the reaction SiH3SiH2SiH2* → SiH2SiH2* + SiH3* on Si-terminated Mo5Si3(110)
functional: rev-vdW-DF2
remark: not checked against measurements; a bond is so stretched that an adsorbate may be little more than its pieces
energy of reaction with all species adsorbed separately: -1.04 eV

pristine Ru(0001), reaction [C4H4S]* + Ru(tmm)(CO)3 → [C4H4S]Ru(tmm)(CO)2* + CO (Ru(tmm)(CO)3 = tricarbonyl(trimethylenemethane)ruthenium) at a full inhibitor layer of thiophene (bound by thiophene → C4H4S*; 2.5 per nm²), less one molecule per cell,, 1.57 nm² cell
functional: r2SCAN+rVV10
remark: not checked against measurements; other bonds change too
ΔE$_r$ for forming the adsorbed products from the non-interacting reactants: -2.93 eV
reaction energy including product desorption, relative to the separated reactants: -1.58 eV

reaction Sc(acac)2* + H* → Sc(acac)* + Hacac* on Sc/Si-terminated ScSi(010) (axes c < a < b), Hacac: acetylacetone (enol), acac: acetylacetonate
functional: optB88-vdW//rev-vdW-DF2
remark: this method puts whole depositions too far uphill; the program warned about an electronic state
energy of reaction with all species adsorbed separately: 2.77 eV

bond scission in SiI$_2$N(CH$_3$)$_2$* giving N(CH$_3$)$_2$* and SiI$_2$* on C49-TiSi$_2$(021) terminated by Si atoms (lattice constants a < c < b)
functional: optB88-vdW//rev-vdW-DF2
remark: not checked against measurements; an adsorbate has partly split
energy of reaction with all species adsorbed separately: -0.27 eV

reaction Co(iPr-amd)2* + H* → Co(iPr-amd)* + HiPr-amd* on Co/Si-terminated CoSi(100), HiPr-amd: N,N'-diisopropylacetamidine, iPr-amd: N,N'-diisopropylacetamidinate
functional: r2SCAN+rVV10//rev-vdW-DF2
remark: this method puts whole depositions too far uphill; the energy of spin polarization is rev-vdW-DF2's; close to its periodic image, so may depend on the cell's size; the slab's lower magnetic state isn't used
energy of reaction with all species adsorbed separately: -0.63 eV

Mo((CH$_3$)$_3$CNH$_2$)(NH$_2$)* dissociation to Mo(NH$_2$)* + (CH$_3$)$_3$CNH$_2$* on β-Mo$_2$N(001) (Mo/N-terminated)
functional: optB88-vdW//rev-vdW-DF2
remark: this method puts whole depositions too far uphill
energy of reaction with all species adsorbed separately: 0.08 eV

(2×1)-reconstructed Si(100) with each dimer capped by one NH$_2$ and one H (NH$_2$ groups all on the same side of the row), reaction NH2* + BuSH → SBu* + NH3 (BuSH = butanethiol), 1.18 nm² cell
functional: r2SCAN+rVV10
remark: not checked against measurements
ΔE$_r$ for forming the adsorbed products from the non-interacting reactants: -0.81 eV
reaction energy including product desorption, relative to the separated reactants: -0.48 eV
gaseous product desorption energy: 0.32 eV

SiH$_3$F* → SiH$_3$* + F* on Ni/Si-terminated NiSi(111)
functional: RPBE//rev-vdW-DF2
remark: not checked against measurements
energy of reaction with all species adsorbed separately: -1.22 eV

clean AlN(11-20), reaction In (adatom) + Al (top layer) → In (top layer) + Al (adatom) (an adatom's exchange into the top layer), 1.07 nm² cell
functional: RPBE//r2SCAN+rVV10
remark: not checked against measurements
energy of the products relative to the reactants: 3.20 eV
reaction energy to the product, at the best site found: 2.81 eV

surface reaction CH$_2$NH_ads → CH$_2$_ads + NH_ads on tetragonal MoSi$_2$(112), Si termination
functional: optB88-vdW//rev-vdW-DF2
remark: not checked against measurements
energy of reaction with all species adsorbed separately: -0.67 eV

CH$_2$CCH(ads) → CHCCH(ads) + H(ads) on ε-TaN(10$\bar{1}$1) (N termination)
functional: rev-vdW-DF2
remark: not checked against measurements
energy of reaction with all species adsorbed separately: 0.19 eV

OH-terminated amorphous Al$_2$O$_3$ (7.2 OH nm⁻²), reaction WF6 → WF5* + F* at a full inhibitor layer of acetic acid (bound by AcOH + OH* → C2H3O2* + H2O; 5.4 per nm²), less one molecule per cell,, 1.11 nm² cell
functional: rev-vdW-DF2//r2SCAN+rVV10
remark: not checked against measurements; a product has no bond to the surface, and might desorb; a surface atom is drawn up, over an unknown barrier; one patch of a glass that a learned potential made; the reference layer relaxed to a lower form; the slab has a lower form
ΔE$_r$ for forming the adsorbed products from the non-interacting reactants: 0.22 eV

elementary step AlCl3I* + * → AlCl3* + I* on Al3Ta(110) with Al termination
functional: r2SCAN+rVV10//rev-vdW-DF2
remark: this method puts whole depositions too far uphill
energy of reaction with all species adsorbed separately: -1.05 eV

hydroxylated monoclinic HfO$_2$(001), with 7.6 bridging OH per nm², etch step HF(g) → F (on 1 Hf) + H (on 1 O) (HF splitting its H-F bond, starting over Hf and O), 1.06 nm² cell
functional: HSE06-D3(BJ)//r2SCAN+rVV10
remark: not checked against measurements
reaction energy with the separated reactants as the zero of energy: -1.53 eV

reaction Ni(acac)* + H* → Ni* + Hacac* on Si-terminated NiSi2(111), Hacac: acetylacetone (enol), acac: acetylacetonate
functional: optB88-vdW//rev-vdW-DF2
remark: this method puts whole depositions too far uphill
energy of reaction with all species adsorbed separately: 0.45 eV

the reaction Ta(CH3NCH2)(N(CH3)2)4* → Ta(N(CH3)2)4* + CH3NCH2* on Si-terminated TaSi2(10-12)
functional: optB88-vdW//rev-vdW-DF2
remark: this method puts whole depositions too far uphill
energy of reaction with all species adsorbed separately: -1.31 eV

pristine W(110), reaction WCl5 → WCl4* + Cl* at a full inhibitor layer of bis(dimethylamino)dimethylsilane (bound by SiMe2(NMe2)2 → SiC4H12N* + C2H6N*; 1.3 per nm²), 1.48 nm² cell
functional: optB88-vdW//r2SCAN+rVV10
remark: not checked against measurements
ΔE$_r$ for forming the adsorbed products from the non-interacting reactants: -3.24 eV

the reaction PF2* → PF* + F* on Al-terminated RuAl(100)
functional: RPBE//rev-vdW-DF2
remark: not checked against measurements
energy of reaction with all species adsorbed separately: -1.70 eV

the reaction SiF* + H* → HF* + Si* on Ru/Si-terminated CsCl-type RuSi(110)
functional: RPBE//rev-vdW-DF2
remark: not checked against measurements
energy of reaction with all species adsorbed separately: 1.64 eV

the reaction H2O* + Cl* → HCl* + OH* on Cu(111)
functional: r2SCAN+rVV10//rev-vdW-DF2
remark: not checked against measurements
energy of reaction with all species adsorbed separately: 1.23 eV

the reaction CH3CHCH* → CH3CCH* + H* on Al-terminated γ-TiAl(110)
functional: RPBE//rev-vdW-DF2
remark: not checked against measurements
energy of reaction with all species adsorbed separately: -0.40 eV

Ir(111): cyclo[CCH(O)CH$_2$CH$_2$CCHCH$_2$CH$_2$]* → cyclo[CCH(O)CH$_2$CH$_2$CCHCH$_2$CH]* + H*
functional: RPBE//rev-vdW-DF2
remark: not checked against measurements
energy of reaction with all species adsorbed separately: -0.55 eV

formation of Al(CH$_3$CH(CH$_2$)CH$_3$)2* and CH$_3$CH(CH$_2$)CH$_3$* from Al(CH$_3$CH(CH$_2$)CH$_3$)3* on the IrAl(110) slab with both Al and Ir in the terminating layer
functional: optB88-vdW//rev-vdW-DF2
remark: this method puts whole depositions too far uphill
energy of reaction with all species adsorbed separately: -0.95 eV

otherwise Cl-covered Si(001) with a (2×1) reconstruction, reaction H* + H* → H2(g) (recombinative desorption) at the two atoms of one dimer (Si-H and Ge-H), 2.36 nm² cell
functional: ωB97M-V//r2SCAN+rVV10
remark: not checked against measurements; other bonds change too; the surface rearranged as it relaxed
reaction energy with products at infinite separation: 2.02 eV
reaction energy, final state = products on the surface before desorption: 1.86 eV
ΔE$_{des}$ of the gaseous product: 0.16 eV